DFT results

DFT (r2SCAN) run on ordered NbW₀.₅Mo₀.₅ (P4/mmm), neutral V_Nb, 32-atom supercell finished: average outward displacement of the defect's nearest neighbors = -0.051 Å, max. displacement of host atoms = 0.054 Å